Simulation summary

orthorhombic HfTa₂VO₈ [C222, No. 21] by LDA -> calculated band gap 0.00 eV
Sr2Bi2O7 [C2/m] by SevenNet-0 (machine-learned potential) -> formation energy -1.60 eV/atom
trigonal Ga₅Al₃Se₇S [P3m1, No. 156], at 1 gigapascals by mTASK -> mean electron effective mass 0.64 m_e
Pd2Sn [Cmc21] by MACE-MPA-0 (machine-learned potential) -> lowest optical phonon at the zone centre (negative if imaginary) 51.51 cm⁻¹